Calculated properties

Mg3HgO4 (P-43m) / PBEsol on HSE06 bands + spin-orbit coupling / electron mobility at 300 K (mean over directions) 156.3 cm²/(V s)
Al₂BP₃ (I4̄m2, No. 119), [110], [001] shear strain component = +6.75% / PBEsol on HSE06 bands + spin-orbit coupling (remark: doubtful) / electron mobility at 300 K (mean over directions) 454.1 cm²/(V s)